Calculated properties

Formula  Symmetry  System  Method  Result
orthorhombic TaIrRhNi  Pmmm  same cell size and shape as HfIrRhNi  DFT (LDA)  near-Fermi-level density of states (DOS, window half-width ≈ 0.2 eV) 0.813 states/eV per atom; mean magnitude of the group velocity on the Fermi surface 2.864 10⁵ m/s; largest atomic spin magnetic moment 0.000 μ_B
tetragonal RhGa2In  I-4m2  -  DFT-HSE06  formation energy from the elements -0.2 eV/atom
D0a NbNi3  -  (010) in-plane biaxial strain of +1.6%, no out-of-plane cell relaxation  DFT-r2SCAN  average nearest-neighbor distance 2.525 Å; shortest center-to-vertex distance in the Nb coordination polyhedron 2.537 Å; maximum distance from Nb to its first-shell neighbors 2.654 Å
triclinic ZnScAlSe3Te  P1  -  DFT-HSE06  calculated direct gap Eg,dir 2.469 eV